Calculations on the reaction Al-O + HBr → Al-Br + H-O of one molecule with one Al-O bond in Al<sub>3</sub>O<sub>3</sub>N in non-crystalline form (at one 1.76 Å bond picked as typical, with the attacked Al bonded to 2 O and 2 N, and the leaving O to 3 Al at angles of 93° and 137° to the bond, at the transition state) with r²SCAN+rVV10 (remark: a learned potential made the glass; other bonds change too; the attacked bond doesn't fully break) yield a Bader charge on the attacked Al atom of 2.43 e, a Bader charge q(O) of the leaving atom of -1.61 e, a Bader charge on the Br atom of the molecule of -0.41 e and a Bader charge q(H) of the transferred atom of 0.28 e.